Compound; Symmetry; System; Method; Result
HfSnO4; I-4m2; +1.6% biaxial strain in the (110) plane; r2SCAN; "elastic strain energy 3.958 meV per atom; average of the two in-plane principal stresses (tension taken as positive) 3.018 GPa"
Pb3CdS2Se2; R3m; [11-20], [1-100] shear strain component = +1.2%; PET-MAD-S 1.6 (machine-learned potential); "elastic strain energy 0.156 meV per atom; shear stress component 0.183 GPa"
Hg2Mg4SeTe5; P3m1; -1.6% uniaxial strain along [11-20]; r2SCAN; "elastic strain energy 1.005 meV per atom; σ (uniaxial, tension positive) -0.610 GPa"
BeHg3TeS3; R3m; -1.6% strain applied along the [1-100] axis; LDA; "elastic strain energy 1.087 meV per atom; σ (uniaxial, tension positive) -0.815 GPa"